## rhombohedral NaGaIn2I6 (No. 148)
r2SCAN results
density: 4.543 g/cm^3
average nearest-neighbor distance: 2.976 Å
length of lattice vector a: 8.505 Å
c: 18.97 Å
I-site bond distance averaged over the first neighbor shell: 2.811 Å

## tetragonal Ga4PAs2Sb (No. 82), -3% [110] uniaxial strain, lateral dimensions fixed
GFN1-xTB (tight binding) results
lowest optical-branch frequency at the BZ center (negative for an imaginary mode): 49.20 cm^-1

## monoclinic LuSc2S4 (No. 12)
SevenNet-l3i5 (machine-learned potential) results
bulk modulus: 58 GPa

## tetragonal ZrNbMo2Ge2 (No. 99)
LDA results
volume per atom: 16.2 Å³/atom